Simulation summary

Zr3O3N2 in Cm, no. 8, v(N) center, site 2a at 0.56 0 0.36
functional: r²SCAN with HSE06 band edges
remark: further charges may be stable
number of unpaired electrons (q = +3): 0.00
number of unpaired electrons (q = +2): 1
number of unpaired electrons (q = +1): 0.00